Computed values

Calculations on Al4P3N in P-43m with PBE yield a formation enthalpy of -0.7 eV atom⁻¹.
With r²SCAN+rVV10, we obtain for tetragonal TaAlPb<sub>2</sub>O<sub>6</sub> in P4/mmm (remark: doubtful: it includes the strain energy of another functional's geometry) a formation enthalpy of -2.5 eV atom⁻¹.
Calculations on hexagonal Ir<sub>4</sub>SiGe in P-6m2 with MACE-MPA-0 (machine-learned potential) yield a formation enthalpy of -0.1 eV atom⁻¹.
Calculations on monoclinic NbTi<sub>3</sub>Si<sub>8</sub> in Cm with PBEsol yield a formation enthalpy of -0.6 eV atom⁻¹.